DFT results

crystal & symmetry & case & experiment & method & remark & result \\
\hline
CaY₃Pt₈ & P3m1 & neutral antisite Y on the Pt sublattice (site 4 of 4), 36-atom supercell, elemental reference states & - & vdW-DF-cx & doubtful: it includes the strain energy of another functional's geometry & formation energy 0.73 eV \\
Rb₂LiCrBr₆ & P3̄m1 & (101̄0) slab, slab thickness = 12.6 Å & - & LDA & - & calculated band gap 1.34 eV \\
gallium niobate & C2/m & S on the O site (site 1 of 4), 1 out of 24 & - & PBEsol & - & substitution energy 4.03 eV \\
RhNi₂Al₃ & P4/mmm & - & - & HISS & - & calculated band gap 0.00 eV \\
Zn₄STe₃ & Amm2 & Sb on the Te site (site 1 of 2), 1 out of 12 & - & r2SCAN & - & substitution energy 1.61 eV \\
Pd₄Te & P4̄2₁c & - & - & HSE06 & - & density of states within about 0.4 eV of the Fermi level 0.320 states/eV per atom; highest zone-centre vibration of the computed cell 218.3 cm⁻¹ \\
Ca₂NbNi₃As₄ & P4̄m2 & neutral Ni vacancy (4-fold site), 30-atom supercell & - & HISS & - & density of states within about 0.4 eV of the Fermi level 0.345 states/eV per atom \\
Ni₂Ag₂In₅Bi & P3m1 & (112̄0) slab, slab thickness = 9.0 Å & - & r2SCAN & - & mean distance to the nearest neighbour 2.615 Å; distance between the film's outermost nuclei 7.597 Å; shortest distance between two atoms 2.504 Å \\
W3MoGeSi7 & Imm2 & - & - & HSE12s & - & density of states within about 0.4 eV of the Fermi level 0.073 states/eV per atom \\
HfZr₂Se₃Te₃ & Cm & - & - & r2SCAN+D3(BJ) & - & mean distance from Te to its 3 nearest neighbours 2.894 Å \\
NaAgCl6 & P-1 & neutral Na interstitial, 32-atom cell & - & BEEF-vdW & doubtful & net spin moment of the cell 0.001 μB; largest spin moment on one atom 0.000 μB \\
CsMg₄PAs₂ & P4/mmm & neutral native Cs interstitial, 32-atom supercell, elemental reference states & - & HSE06 & doubtful: it includes the strain energy of another functional's geometry & formation energy 3.67 eV \\
TiP2S6 & R3 & - & - & LDA & - & electron effective mass 1.67 electron masses \\
Cs₄CaF₅ & I4/m & neutral F vacancy (next to 2 Ca), 30-atom supercell & - & r2SCAN & - & mean outward shift of the defect site's first shell of neighbours 0.006 Å; largest shift of a host atom 0.100 Å \\
Ge₆SiC & Cm & (010) slab, slab thickness = 3.8 Å & - & PBEsol & - & surface energy 0.71 J/m² \\
Pd₆AuCu₂Sn₃ & Pmmm & - & - & r2SCAN & - & density of states within about 0.4 eV of the Fermi level 0.426 states/eV per atom \\
Ti₃Ir & Immm & (010) slab, slab thickness = 4.4 Å & bulk Ti3Ir (A15, Pm-3n): band gap = 0 eV (a metal, no gap) & HSE06 & - & calculated band gap 0.00 eV \\
CoCu & R3̄m & (112̄0) slab, slab thickness = 6.2 Å & - & HSE06 & - & calculated band gap 0.00 eV \\
Zr₄InGe & P4/mcc & - & - & r2SCAN & - & lattice constant a 6.787 Å; lattice constant c 5.593 Å \\
HfPdSn & P63mc & - & - & rMS-RPBEl & - & density of states within about 0.4 eV of the Fermi level 0.238 states/eV per atom \\
Rb3NiF7 & P4/mbm & O substituting for F (6-fold site), 1 in 28 & - & MS0 & doubtful: differences from other cells or methods may come from unequal k-meshes, smearings or other settings & largest spin moment on one atom 0.887 μB \\
KBiSSe & R3m & (112̄0) slab, slab thickness = 8.3 Å & - & HSE12s & - & calculated smallest direct gap 2.579 eV \\
V₂CoNiSi₂ & R3̄m & neutral Ni vacancy, 24-atom supercell, elemental reference states & - & MACE-MPA-0 (machine-learned potential) & doubtful: it relaxed to a cell whose proportions differ from the given one's by over 8% & formation energy 0.24 eV \\
BaRh3Ge2 & P6/mmm & Al substituting for Ge, 1 in 12 & - & r2SCAN & - & substitution energy -0.09 eV \\
Sr6MgAg & - & (100) film, about 9 Å thick ({110} on the underlying tetragonal axes), with Cd for the outermost Mg & - & HSE06 & - & density of states within about 0.2 eV of the Fermi level 0.930 states/eV per atom \\
tetradymite-type Sb₂SeTe₂ & R3̄m & Bi on the Se site, 1 out of 7 & - & r2SCAN+D3(BJ) & - & lattice constant a 4.204 Å; lattice constant c 30.40 Å; mean distance from the doped site to its 6 nearest neighbours 3.077 Å; change in volume per atom 0.437 % \\
Cd₅Se₄Te & I4̄ & (100) slab, slab thickness = 4.9 Å & - & r2SCAN & - & surface energy 0.51 J/m² \\
MgIn₂Ga₂ & P4/mbm & (100) slab, slab thickness = 7.2 Å & - & HSE06 & doubtful: it includes the strain energy of another functional's geometry & surface energy 0.58 J/m² \\
SrCa2Al & - & (110) film, about 8 Å thick (on the ordered crystal's own axes), with La for the outermost Ca & - & AM05 & - & density of states within about 0.2 eV of the Fermi level 1.215 states/eV per atom \\
SrAgVO4 & P21/m & neutral Sr vacancy, 28-atom cell & - & PBEsol & - & net spin moment of the cell 0.000 μB; largest spin moment on one atom 0.185 μB \\
Na₂ScTlCl₆ & R3 & neutral native Cl interstitial, 40-atom supercell & - & WC & - & net spin moment of the cell 0.999 μB; largest spin moment on one atom 0.209 μB \\
MgCd₃Cu₆Si₂ & P3m1 & - & - & HSE06 & doubtful & density of states within about 0.4 eV of the Fermi level 0.170 states/eV per atom \\